Computed values

vdW-DF-C09 predicts that chalcopyrite silver aluminium sulfide (+2% uniaxial strain along [001], other dimensions held) has a calculated minimum direct band gap of 1.981 eV. Measurements on unstrained AgAlS2 (chalcopyrite, I-42d) find a band gap of 3.13 eV.